- amorphous InGaZnO4 with a low mass density of 5.53 g cm⁻³, Zn atom (bonded to 4 O; 3.90 Å from the defect) at an O vacancy holding one H (charge -1; as H on metal; the missing O was bonded to 1 Ga and 2 Zn; nearest metals Zn at 1.8 Å, Zn at 2.5 Å, Ga at 2.7 Å, Zn at 3.4 Å and Ga at 3.8 Å): r²SCAN (remark: such values missed their lab check; a learned potential made the glass; metals trap two of the electrons, and in HSE06 such forms are almost never as stable as charge +1) C_Q(⁶⁷Zn) -18.3 MHz, quadrupolar asymmetry 0.69